Calculated properties

Q: What does transition-state theory on r2SCAN+rVV10 (no better than guessing on published processes) give for the initial uptake of MoO2Cl2 after the inhibitor 3-hexyne (100 Pa; a full layer wherever it stays) on clean Mo(110) vs. amorphous HfO2 with 6.7 OH/nm² (10 Pa precursor partial pressure) (remark: this method missed its lab check on sticking probabilities; first steps on ideal surfaces, not a film's selectivity; one patch of a glass that a learned potential made; this approach missed its lab check on selectivity; uptake on Mo(110) is rough)?
A: The log10 of the uptake rate on Mo(110) over that on HfO2 (250 °C) is -3.2, the log10 of the uptake rate on Mo(110) over that on HfO2 (400 °C) is -3.5 and the log10 of the uptake rate on Mo(110) over that on HfO2 (550 °C) is -3.7.